{"compound": "NaSrPt", "space_group": "Pnma", "method": "PBEsol", "net magnetic moment [μB/atom]": 0.0}